Computed values

Crystal  Space group  System  observed  Functional  Compression modulus [GPa]
HfTaNb2N4  C2/m  -  -  PET-OMat-S (machine-learned potential)  273
AuMn  Pm-3m  keeping the NiMn lattice  -  r²SCAN  412
YLiOSe  P3m1  -  -  GGA-PBE  74
marcasite iron ditelluride  Pnnm  -  -  GGA-PBEsol  111
body-centered cubic molybdenum  -  -  bulk modulus = 272.5 GPa (300 K)  GGA-PBEsol  279
LaZn  Pm-3m  -  -  LDA  59
Ru3RhN  Pm-3m  -  -  LDA  338
Co3Pt2Si10  I4/mmm  -  -  PET-OMat-S (machine-learned potential)  145
ordered Si0.5Ge0.5  Cm  -  -  PET-OMAD-S (machine-learned potential)  76
Zn7S3Se2Te2  Imm2  -  -  Stillinger-Weber (force field)  84
Cd3S2Se  I-4m2  -  -  PET-MAD-S 1.6 (machine-learned potential)  56
La3Pb  Pm-3m  -  -  MACE-MPA-0 (machine-learned potential)  38